DFT results

When P21/c Hf0.5Zr0.5O2 with 6.25% of the cations replaced by Mg, charge-balanced by O vacancies at 3.12% site concentration (polar-phase (001) in-plane lattice, ε_∥ = -2%, this phase in its lowest-energy epitaxial orientation, single quasirandom Hf15Zr15Mg2O62 supercell) is calculated with HSE06 on r2SCAN+rVV10 geometries (remark: not checked against measurements), the computed band gap E_g (counting any defect levels) is 5.4 eV.
When a rutile cell of 16 TiO2 formula units with 1 O replaced with N and 1 H inserted interstitially (most stable configuration found, cell and ions fully relaxed, Cm symmetry) is calculated with HSE06 on r2SCAN+rVV10 geometries (remark: not checked against measurements; the rutile cell can't hold a distortion that may lower it), the computed band gap E_g is 3.5 eV.
We ran HSE06 on r2SCAN+rVV10 geometries on ZB Al0.83Sc0.17N containing 12.5% gadolinium (cation basis) (0 GPa, Al34Sc8Gd6N48 quasirandom supercell, single configuration) (remark: this method missed its lab check; 4f levels left out) and found that its computed band gap E_g (counting any defect levels) is 3.9 eV.
We ran HSE06 on r2SCAN+rVV10 geometries on wurtzite GaN with Gd on 33.3% of the cation sites ((0001) film at -3% biaxial strain, one quasi-random Ga32Gd16N48 cell) (remark: this method missed its lab check; 4f levels left out) and found that its computed band gap E_g (counting any defect levels) is 2.9 eV.
We ran HSE06 on r2SCAN+rVV10 geometries on Ba-doped polar orthorhombic ZrO2 (Pca2₁) with Ba on 3.12% of cation sites and charge-compensating vacancies on 1.56% of O sites ((111) thin film, in-plane biaxial strain -2%, one Zr31BaO63 quasirandom supercell, homogeneous ferroelectric switching along the Pbcm path in which O²⁻ penetrates the cation planes) and found that its computed band gap E_g (at the transition state) is 5.0 eV.
We ran HSE06 on r2SCAN+rVV10 geometries on ZrO2, polar orthorhombic phase (Pca21) (-3% biaxially strained (111) film, homogeneous polarization reversal along the T-phase path) (remark: the tetragonal structure is distorted) and found that its computed band gap E_g (at the transition state) is 5.7 eV.
When planar-constrained hexagonal h-Al0.83Sc0.17N with 12.5% of the cations replaced by La (0 GPa, Al34Sc8La6N48 quasirandom supercell, single configuration) is calculated with HSE06 on r2SCAN+rVV10 geometries (remark: this method missed its lab check), the computed band gap E_g (counting any defect levels) is 2.7 eV.
When P21/c HfO2 with 18.8% of the cations replaced by Lu, charge-balanced by O vacancies at 4.69% site concentration (0 GPa, Hf26Lu6O61 quasirandom supercell, single configuration) is calculated with DFT-PBEsol (remark: not checked against measurements), the computed band gap E_g (counting any defect levels) is 3.6 eV.
When Si-doped polar orthorhombic ZrO2 (Pca2₁) with Si on 3.12% of cation sites (0 GPa, Zr31SiO64 quasirandom supercell, single configuration) is calculated with HSE06 on r2SCAN+rVV10 geometries (remark: not checked against measurements), the computed band gap E_g (counting any defect levels) is 5.5 eV.
When w-Ga0.75Sc0.25N:Lu with Lu at 4.17% of cation sites (cell relaxed to zero stress, single Ga34Sc12Lu2N48 SQS, lowest-energy polarization inversion path found with no imposed uniformity, 48 f.u.) is calculated with HSE06 on r2SCAN+rVV10 geometries, the computed band gap E_g (at the transition state) is 3.3 eV.
When polar orthorhombic (Pca21) Hf0.5Zr0.5O2 with Sc on 6.25% of the cation sites and F on 3.12% of the anion sites (stress-free, one quasi-random Hf15Zr15Sc2O62F2 cell, lowest unconstrained path found for polarization reversal in 32 formula units) is calculated with HSE06 on r2SCAN+rVV10 geometries, the computed band gap E_g (at the transition state) is 5.7 eV.
We ran HSE06 on r2SCAN+rVV10 geometries on Sr-doped polar orthorhombic HfO2 (Pca2₁) with Sr on 3.12% of cation sites and charge-compensating vacancies on 1.56% of O sites (0 GPa, Hf31SrO63 quasirandom supercell, single configuration) (remark: not checked against measurements) and found that its computed band gap E_g (counting any defect levels) is 5.3 eV.
We ran hybrid DFT (HSE06) on ZrO2 in the polar orthorhombic Pca2_1 structure with Y replacing 6.25% and Ti replacing 3.12% of the cations, charge-balanced by vacancies on 1.56% of the O sites (0 GPa, Zr29Y2TiO63 quasirandom supercell, single configuration) (remark: not checked against measurements) and found that its computed band gap E_g (counting any defect levels) is 4.5 eV.
We ran HSE06 on r2SCAN+rVV10 geometries on w-AlN:(Hf,C) with Hf substituting 4.17% of cations and C substituting 4.17% of anions (0 GPa, Al46Hf2C2N46 quasirandom supercell, single configuration) (remark: this method missed its lab check) and found that its computed band gap E_g (counting any defect levels) is 4.8 eV.
When rutile TiO2 with 2 Y for Ti and 1 O vacancy in 8 formula units (lowest arrangement found, (110) film at 0% biaxial strain, space group Imm2) is calculated with HSE06 on r2SCAN+rVV10 geometries (remark: not checked against measurements; for one orientation of the dopants), the computed band gap E_g is 4.2 eV.
When Sn-doped polar orthorhombic ZrO2 (Pca2₁) with Sn on 6.25% of cation sites (cell relaxed to zero stress, single Zr30Sn2O64 SQS, all units switched together via the tetragonal structure) is calculated with HSE06 on r2SCAN+rVV10 geometries, the computed band gap E_g (at the transition state) is 5.5 eV.
When a 180°-twisted HfS2 bilayer with AbC AcB stacking (biaxial strain of -2%, stacking sequence read from the bottom up, capital letters denote anions) is calculated with rev-vdW-DF2 (remark: not checked against measurements), the computed band gap E_g is 0.8 eV.
We ran hybrid DFT (HSE06) on cation-anion co-doped m-ZrO2 (P21/c), Sc on 3.12% of cation sites, Cl on 1.56% of anion sites (0 GPa, Zr31ScO63Cl quasirandom supercell, single configuration) (remark: not checked against measurements) and found that its computed band gap E_g (counting any defect levels) is 5.2 eV.
When tin-doped HfO2, antipolar orthorhombic phase (Pbca), dopant concentration 18.8% of cation sites (0 GPa, Hf26Sn6O64 quasirandom supercell, single configuration) is calculated with HSE06 on r2SCAN+rVV10 geometries (remark: not checked against measurements), the computed band gap E_g (counting any defect levels) is 5.1 eV.
When Si-doped polar orthorhombic Hf0.5Zr0.5O2 (Pca2₁) with Si on 6.25% of cation sites ((001) film, -2% biaxial strain, one Hf15Zr15Si2O64 SQS) is calculated with r2SCAN+rVV10 (remark: not checked against measurements), the computed band gap E_g (counting any defect levels) is 4.4 eV.
When m-phase Hf0.5Zr0.5O2 (P21/c), Y dopant at 6.25% of cation sites, O vacancies at 1.56% (charge-compensating) and 1.56% (uncompensated) of O sites (0 GPa, Hf15Zr15Y2O62 quasirandom supercell, single configuration) is calculated with DFT-PBEsol (remark: not checked against measurements), the computed band gap E_g (counting any defect levels) is 0.8 eV.
When wurtzite-type Al0.67Sc0.33N containing Ti at 6.25% of cation sites and charge-balancing cation vacancies at 2.08% of cation sites (stress-free, one Al28Sc16Ti3N48 SQS, homogeneous ferroelectric reversal along the path through the layered-hexagonal nonpolar reference) is calculated with HSE06 on r2SCAN+rVV10 geometries, the computed band gap E_g (at the transition state) is 2.6 eV.
When w-GaN:Sc with Sc at 50% of cation sites ((0001) film, +1% biaxial strain, one Ga24Sc24N48 SQS) is calculated with HSE06 on r2SCAN+rVV10 geometries (remark: this method missed its lab check), the computed band gap E_g (counting any defect levels) is 3.7 eV.
We ran HSE06 on r2SCAN+rVV10 geometries on polar orthorhombic (Pca21) HfO2 with Al on 6.25% of the cation sites and F on 3.12% of the anion sites (stress-free, one quasi-random Hf30Al2O62F2 cell, uniform polarization reversal with the polar and spacer layers swapping roles) and found that its computed band gap E_g (at the transition state) is 6.6 eV.